Sr2PdAuAl4 (space group Amm2) by DFT-r2SCAN → elastic constant (C44) 25.3 GPa, elastic constant (C55) 28.3 GPa, elastic constant (C66) 58.1 GPa
hexagonal Zr$_{3}$GeC$_{2}$ (space group P6$_{3}$/mmc) by DFT-r2SCAN → elastic constant (C11) 327 GPa, elastic constant (C12) 94.0 GPa, elastic constant (C13) 100 GPa, elastic constant (C33) 301 GPa, elastic constant (C44) 122 GPa
orthorhombic Mg$_{2}$PdCuGa$_{4}$ (space group Amm2) by DFT-r2SCAN → elastic constant (C11) 124 GPa, elastic constant (C12) 78.5 GPa, elastic constant (C13) 64.0 GPa, elastic constant (C22) 147 GPa, elastic constant (C23) 52.6 GPa, elastic constant (C33) 155 GPa
monoclinic SiBr$_{3}$ (hexabromodisilane) (space group C2/m) by r2SCAN+rVV10 → elastic constant (C46) -0.1 GPa
Mg3In2Sn3 (space group Immm) by DFT-r2SCAN → elastic constant (C44) 6.0 GPa, elastic constant (C55) 7.3 GPa, elastic constant (C66) 20.7 GPa
tetragonal Sc$_{2}$ZrPd (space group P4/mmm) by DFT-r2SCAN → elastic constant (C11) 155 GPa, elastic constant (C12) 59.4 GPa, elastic constant (C13) 65.3 GPa, elastic constant (C33) 102 GPa, elastic constant (C44) 43.9 GPa, elastic constant (C66) 30.3 GPa
rhombohedral Ca$_{3}$Rh$_{7}$Ga$_{2}$ (space group R$\bar{3}$m) by DFT-r2SCAN → elastic constant (C11) 225 GPa, elastic constant (C12) 97.6 GPa, elastic constant (C13) 87.6 GPa, elastic constant (C33) 264 GPa, elastic constant (C44) 50.7 GPa, elastic constant (C14) 9.1 GPa
tetragonal CsNdTa$_{2}$O$_{7}$ (space group P4/mmm) by DFT-r2SCAN → elastic constant (C11) 263 GPa, elastic constant (C12) 14.2 GPa, elastic constant (C13) 45.9 GPa, elastic constant (C33) 96.6 GPa, elastic constant (C44) 26.5 GPa, elastic constant (C66) 64.9 GPa